Computed values

PbSiF₆ (lead fluorosilicate) (R-3m) by r2SCAN meta-GGA -> Pb 6s electron count per atom (filled states) 1.9, band center ε_6s − E_VBM of occupied Pb states -3.52 eV, Pb 6p electron count per atom (filled states) 0.6, band center ε_6p − E_VBM of occupied Pb states -3.22 eV, Si 3p electron count per atom (filled states) 0.6, band center ε_3p − E_VBM of occupied Si states -4.43 eV
Eu₅Rh₂ (C2/c) by r2SCAN meta-GGA -> Eu 5d electron count per atom (filled states) 1.5, Eu 5d-band center vs. E_F (occupied states) -1.60 eV, Eu 4f electron count per atom (filled states) 6.8, Eu 4f-band center vs. E_F (occupied states) -0.38 eV, Rh 4d electron count per atom (filled states) 8.4, Rh 4d-band center vs. E_F (occupied states) -2.08 eV
SnTeS4 (P2/m) by r²SCAN+rVV10 -> S 3p electron count per atom (filled states) 4.5, band center ε_3p − E_VBM of occupied S states -2.74 eV
BaCaZnSb2 (Cmc21) by r²SCAN+rVV10 -> Ba 5p electron count per atom (filled states) 6.0, band center ε_5p − E_VBM of occupied Ba states -13.90 eV, Zn 3d electron count per atom (filled states) 10, band center ε_3d − E_VBM of occupied Zn states -7.37 eV, Sb 5s electron count per atom (filled states) 1.8, band center ε_5s − E_VBM of occupied Sb states -9.03 eV
CaYGa (P6₃/mmc) by r2SCAN meta-GGA -> Y 4d electron count per atom (filled states) 2.2, Y 4d-band center vs. E_F (occupied states) -1.54 eV, Ga 4s electron count per atom (filled states) 1.3, Ga 4s-band center vs. E_F (occupied states) -6.03 eV, Ga 4p electron count per atom (filled states) 3.0, Ga 4p-band center vs. E_F (occupied states) -1.45 eV
LaY₄Sb₅ (Immm) by r²SCAN+rVV10 -> La 5d electron count per atom (filled states) 2.1, La 4f electron count per atom (filled states) 0.2, La 4f-band center vs. E_F (occupied states) -1.43 eV, Y 4d electron count per atom (filled states) 1.9, Sb 5s electron count per atom (filled states) 1.5, Sb 5s-band center vs. E_F (occupied states) -8.96 eV
C17H11BCl2F2N2O2 (P-1) by r²SCAN+rVV10 -> O 2p electron count per atom (filled states) 4.4, band center ε_2p − E_VBM of occupied O states -4.20 eV, N 2p electron count per atom (filled states) 3.6, band center ε_2p − E_VBM of occupied N states -5.83 eV, Cl 3p electron count per atom (filled states) 5.0, band center ε_3p − E_VBM of occupied Cl states -3.80 eV
PdPt₇Bi₂Sb₂ (I4/mmm) by r2SCAN meta-GGA -> Pd 4d electron count per atom (filled states) 9.2, Pd 4d-band center vs. E_F (occupied states) -2.63 eV, Pt 5d electron count per atom (filled states) 9.0, Pt 5d-band center vs. E_F (occupied states) -3.33 eV, Bi 6s electron count per atom (filled states) 1.9, Bi 6s-band center vs. E_F (occupied states) -11.07 eV
Sr₂CaN (Immm) by r²SCAN+rVV10 -> N 2p electron count per atom (filled states) 4.9, N 2p-band center vs. E_F (occupied states) -2.04 eV
Ca₁₀Ge₆F (I-42m) by r2SCAN meta-GGA -> Ge 4s electron count per atom (filled states) 1.7, Ge 4s-band center vs. E_F (occupied states) -7.55 eV, Ge 4p electron count per atom (filled states) 4.1, Ge 4p-band center vs. E_F (occupied states) -1.30 eV, F 2p electron count per atom (filled states) 5.8, F 2p-band center vs. E_F (occupied states) -7.17 eV
W₁₂SiB₆ (Im-3) by r2SCAN meta-GGA -> W 5d electron count per atom (filled states) 4.9, W 5d-band center vs. E_F (occupied states) -3.04 eV, Si 3p electron count per atom (filled states) 2.9, Si 3p-band center vs. E_F (occupied states) -4.77 eV, B 2p electron count per atom (filled states) 2.6, B 2p-band center vs. E_F (occupied states) -4.78 eV
Sr₆Bi₂PN (P2₁/c) by r²SCAN+rVV10 -> Bi 6s electron count per atom (filled states) 1.8, band center ε_6s − E_VBM of occupied Bi states -9.83 eV, Bi 6p electron count per atom (filled states) 4.9, band center ε_6p − E_VBM of occupied Bi states -1.29 eV, P 3p electron count per atom (filled states) 5.0, band center ε_3p − E_VBM of occupied P states -1.13 eV